Simulation summary

Task: estimate the r2SCAN+DMFT at 600 K with a fixed double counting, paramagnetic, from the conductivity under 0.5 eV result for Fe3CoAl4 [P4/mmm] (double counting: fixed, kelvin: 600, wavelength: 633).
Answer: DMFT plasma energy from the partial conductivity sum rule with a cutoff of 0.5 eV 3.99 eV